Simulation summary

When a bilayer of GaSe-type GaInTe2 (Te-Ga-In-Te from the bottom) with its upper layer shifted 5/6 of the cell's long diagonal from AbbA AbbA stacking (sites lettered from the bottom, anions in capitals, AbbA BccB is at 1/3) is calculated with r2SCAN+rVV10 (remark: not checked against measurements), the total energy minus that of the AbbA BccB stacking sequence is 59.10 meV per unit cell, the van der Waals gap (distance between facing atomic planes) is 3.935 Å and the electrostatic potential of the top vacuum region relative to the bottom one is -212.0 mV.